Calculated properties

Tl3CoCl5 [I4/mcm]; HSE06; calculated largest energy gap near the Fermi level 3.623 eV; calculated HOMO-LUMO energy gap ΔEHL 3.623 eV; maximum site-projected spin moment 2.635 Bohr magnetons